Formula & Functional & Remark & Result \\
\hline
amorphous Zn50Si23W20Mg7 oxide & r2SCAN with HSE06's shift & a learned potential made the glass & computed Tauc gap 4.31 eV; refractive index at 633 nm 1.841 \\
amorphous Si54Na30B16 oxide & r2SCAN with HSE06's shift & a learned potential made the glass & computed Tauc gap 6.11 eV; refractive index at 633 nm 1.479 \\
Ge$_{3}$Te$_{2}$Se$_{5}$ glass & r2SCAN with HSE06's shift & a learned potential made the glass; this method failed a lab check: Tauc gap, between like materials & computed Tauc gap 1.16 eV \\
Si$_{19.6}$B$_{11.8}$K$_{7.8}$O$_{60.8}$ glass & r2SCAN with HSE06's shift & a learned potential made the glass & computed Tauc gap 6.76 eV; refractive index at 633 nm 1.482 \\
Si–Mg–O–N glass (30.1 at.% Si, 10.6 at.% Mg, 36.2 at.% O and 23.1 at.% N) & r2SCAN with HSE06's shift & a learned potential made the glass & computed Tauc gap 5.24 eV; refractive index at 633 nm 1.726 \\
GeTeSeS glass (atomic ratio Ge:Te:Se:S = 20:30:25:25) & r2SCAN with HSE06's shift & a learned potential made the glass; this method failed a lab check: Tauc gap, between like materials & computed Tauc gap 1.12 eV \\
Hf$_{15.8}$La$_{14.4}$Al$_{6.6}$O$_{63.2}$ glass & r2SCAN with HSE06's shift & a learned potential made the glass & computed Tauc gap 5.60 eV; refractive index at 633 nm 2.006 \\
Si–Al–B–O–N glass (26.2 at.% Si, 11.2 at.% Al, 4.2 at.% B, 24.6 at.% O and 33.9 at.% N) & r2SCAN with HSE06's shift & a learned potential made the glass & computed Tauc gap 5.05 eV; refractive index at 633 nm 1.843 \\